Compound	Case	Functional	Remark	Length of the breaking Ru-C bond in the transition state [angstrom]	Imaginary frequency of the transition state (magnitude, rigid slab) [cm⁻¹]	q_ads(TS), net Bader charge [e]	ΔE_ZPE‡ for the forward reaction [eV]
reaction Ru(CH2CHCH2)(CH2CCH2)(cod)* → Ru(CH2CHCH2)(cod)* + CH2CCH2* on Ru(0001)	cod: 1,5-cyclooctadiene	rev-vdW-DF2	the barrier may be far too high, as the path may not begin at the reactant's lowest pose	3.10	26	-0.83	0.05